Calculated properties

Task: estimate the r²SCAN result for Na2Se (disodium selenide) (Pn-3m) (on the lattice of Ag2Se).
Answer: CBM effective mass 0.28 m0

Task: estimate the r²SCAN+rVV10 result for CuSc2AlO5 (P3m1).
Answer: CBM effective mass 0.65 m0

Task: estimate the r²SCAN-L result for ordered Sn0.125Ge0.125Si0.75 (I-4) (+2.4% biaxial strain in the (100) plane).
Answer: CBM effective mass 0.28 m0

Task: estimate the vdW-DF-C09 result for Hg2MgZn3S6 (Pm).
Answer: CBM effective mass 0.12 m0

Q: What does LDA give for Cs2TlCl3 (Immm) (remark: doubtful)?
A: The CBM effective mass is 0.69 m0.

Task: estimate the PBEsol result for Cs2HgSe2 (C2/m).
Answer: CBM effective mass 0.37 m0

Task: estimate the mTASK result for NaSrHgBi (F-43m) (-4.5% biaxial strain in the (001) plane, other dimensions held).
Answer: CBM effective mass 0.21 m0

Task: estimate the rVV10 result for fcc argon (Fm-3m).
Answer: CBM effective mass 0.54 m0
Measurements on it find an electron mass of 0.45 m_e (solid, from Wannier series of methyl iodide impurity, impurity absorption spectra).

Task: estimate the r²SCAN result for ordered NaTaSe1.5S0.5 (P3m1) (+1% biaxial strain in the (0001) plane).
Answer: CBM effective mass 0.54 m0

Q: What does r²SCAN give for CdAuF5 (P-1) (on the lattice of CaAuF5)?
A: The CBM effective mass is 2.62 m0.

Q: What does PBEsol give for Pb2MgMoO6 (C2/m)?
A: The CBM effective mass is 0.97 m0.

Q: What does PBEsol give for ordered TiGe0.5Si0.5O4 (I-4) (remark: doubtful)?
A: The CBM effective mass is 3.11 m0.

Task: estimate the PBEsol result for Ca2ZnO3 (P-3m1).
Answer: CBM effective mass 0.37 m0

Task: estimate the LDA result for ordered Mg0.5Zn0.5S (P3m1).
Answer: CBM effective mass 0.19 m0

Task: estimate the HSE06+D3(BJ) result for C6H5I2N (P212121) (+2% biaxial strain in the (010) plane, other dimensions held).
Answer: CBM effective mass 1.79 m0

Task: estimate the WC result for chalcopyrite-type CuPN2.
Answer: CBM effective mass 0.41 m0